Tl2SBr6 in Fm-3m, cubic
functional: r2SCAN+rVV10 with independent particles and r2SCAN+rVV10's gap, where absorption reaches 1 per μm
remark: by direct transitions alone, 0.36 eV above the indirect gap
absorption onset (α = 1 μm⁻¹): 1.74 eV

AsSI in Pna2_1, orthorhombic
functional: r2SCAN+rVV10 with independent particles and r2SCAN+rVV10's gap, where absorption reaches 1 per μm
absorption onset (α = 1 μm⁻¹): 2.12 eV

Ga3IrSeS2 in Cm, monoclinic, gap: HSE06, wavelength: 589, thickness: 500
functional: r2SCAN+rVV10 with independent particles and HSE06's gap, where absorption reaches 1 per μm
remark: by direct transitions alone, 0.35 eV above the indirect gap
absorption onset (α = 1 μm⁻¹): 2.73 eV

1T-SnSe2 in P-3m1, trigonal
functional: r2SCAN+rVV10 with independent particles and r2SCAN+rVV10's gap, where absorption reaches 1 per μm
remark: by direct transitions alone, 0.57 eV above the indirect gap
absorption onset (α = 1 μm⁻¹): 1.47 eV